{"compound": "Nb2CN", "space_group": "P3m1, trigonal", "system": "neutral hydrogen at an interstitial site (H(i)), 36-atom cell, from the pure elements", "method": "DFT-r2SCAN", "formation energy [eV]": -0.63}